According to r2SCAN meta-GGA, the (010) facet of monoclinic VNbHf2N4 (Cm, no. 8) (6.2 Å film) has an electron work function of 3.5 eV.
According to DFT (PBEsol), the (001) surface of IrAl3 (Cmcm) (12.7 Å film) has an electron work function of 4.3 eV.
According to r2SCAN meta-GGA, the (11-20) facet of rhombohedral AlFe4VSi2 (R-3m, no. 166) (9.8 Å film) has an electron work function of 4.8 eV.
At the DFT (PBEsol) level, the (110) surface of Ti4Al5 (I4/mmm) (12.2 Å film) shows an electron work function of 4.4 eV.